First-principles data

compound	space group	functional	result
Pb3TeSe2	C2/c, no. 15	r2SCAN+rVV10	average volume per atom 30.7 A^3/atom
IrY3S2	I4/mmm, no. 139	r2SCAN	CIELAB lightness 61; a* value 1; CIELAB b* -12; C*ab 12
Ba2PdAuSb2	P-6m2	r2SCAN+rVV10	average volume per atom 30.2 A^3/atom
NdAsO4	I4_1/a, no. 88	r2SCAN	E(VB) − E(VB−1) 0.00 eV
GaSrF6	R-3m, no. 166	r2SCAN	average fluorine spin moment with its induced spin polarisation included 0.17 Bohr magnetons
URbBr4	C2/c, no. 15	r2SCAN+U	m*_DOS (electrons) 2.3 m₀; effective density of states in the conduction band at 300 K 8.8e+19 cm⁻³; energy offset of the next same-spin conduction band 1.46 eV; separation between Ec↑ and Ec↓ 1.16 eV; hole mass 0.27 m₀; hole density-of-states effective mass 1.4 m₀
PaCr2CuO8	I-4m2, no. 119	HSE06	calculated band-gap energy 1.61 eV
KLiBaBr4	P21/m	r2SCAN+rVV10	E above hull 38 meV/atom; crystal binding energy relative to isolated atoms 3.65 eV per atom; D_calc 3.81 g/cm3
AlOF	P4_12_12, no. 92	HSE06	calculated band-gap energy 7.12 eV
In3Au3Y2Ca	Amm2, no. 38	r2SCAN	average QTAIM charge of Ca 1.39 e; average QTAIM charge of Y 1.73 e; average QTAIM charge of Au -1.60 e; average QTAIM charge of In -0.02 e
K2Se	Pnma, no. 62	r2SCAN+rVV10 shifted to the HSE06 gap	optical absorption edge at 1 μm⁻¹ (direct transitions only) 3.04 eV; calculated onset–gap separation (E_onset − E_gap) 0.08 eV; optical absorption edge at 10 μm⁻¹ (direct transitions only) 3.88 eV; coefficient of direct absorption for 589 nm light 0.00 per μm; ideal solar conversion efficiency of a 0.5 micron thick PV cell without phonon-assisted absorption 4.2 %
Fe4TmBaO7	P2_1, no. 4	r2SCAN+U	elastic stiffness constant C11 157 GPa; elastic stiffness constant C12 110 GPa; elastic stiffness constant C13 78.9 GPa; elastic stiffness constant C22 184 GPa; elastic stiffness constant C23 105 GPa; elastic stiffness constant C33 172 GPa
La4GePTe2	P2/m, no. 10	r2SCAN+rVV10	formation energy per atom -1.71 eV per atom
C10H10Cl2	P2_1, no. 4	r2SCAN+rVV10	m*_DOS (electrons) 9.6 m₀; effective density of states in the conduction band at 300 K 7.5e+20 cm⁻³; energy separation to the next conduction band 0.00 eV; hole mass 4.7 m₀; hole density-of-states effective mass 4.8 m₀; NV (300 K) 2.7e+20 cm⁻³
ScYBa2O5	Cmc2_1, no. 36	r2SCAN	bulk modulus divided by modulus of rigidity 1.88; longitudinal elastic wave velocity (vl) 4.79 km/s; speed of sound (transverse waves) 2.67 km/s; mean sound velocity vm 2.97 km/s; Debye temperature 347 K; minimum lattice thermal conductivity 0.87 W/(m·K)
Ca4YO10B3	Cm, no. 8	r2SCAN	m*_DOS (electrons) 0.71 m₀; effective density of states in the conduction band at 300 K 1.5e+19 cm⁻³; energy separation to the next conduction band 0.67 eV; hole mass 3.8 m₀; hole density-of-states effective mass 4.5 m₀; NV (300 K) 2.4e+20 cm⁻³